First-principles data

## TcSrO3, (110)-cut slab, with a thickness of about 10 Å, orientation given in the ordered crystal's own axes
PBEsol results
lattice constant a: 4.231 Å
lattice constant b: 6.897 Å
mean distance to the nearest neighbour: 1.971 Å
height between the outermost atoms: 9.153 Å

## InAl4As3Sb2 (Imm2), (010) surface, 6.3 Å film
HSE06 results
computed band gap: 0.53 eV

## rhombohedral Al7GaAs4Sb4 (No. 146), neutral Al interstitial, 32-atom supercell
HSE06 results
computed widest gap near the Fermi level: 0.442 eV
computed gap between filled and empty levels: 0.000 eV

## tetragonal GaCoMn (No. 107), (100) slab, film 5.9 angstroms in thickness
PBEsol results
magnetic moment: 1.55 μB/atom